crystal & space group & functional & result \\
\hline
Li$_{2}$AuGa & No. 216 & r2SCAN, for the best-conducting or the mean polarisation & lowest plasmon energy (best-conducting or mean polarization) 3.34 eV \\
Ba2AlSbO6 & Fm-3m & GW (G0W0@r2SCAN) & calculated E$_{gap}$ 3.94 eV \\